| compound | space group | functional | result |
|---|---|---|---|
| CaPd4Si4 | #137 | DFT (r2SCAN) | average QTAIM charge of Ca 1.46 e; average QTAIM charge of Pd -0.73 e; average QTAIM charge of Si 0.36 e |
| La2NiGa12 | P4/nbm | DFT (r2SCAN) | average QTAIM charge of La 1.40 e; average QTAIM charge of Ni -0.57 e; average QTAIM charge of Ga -0.19 e |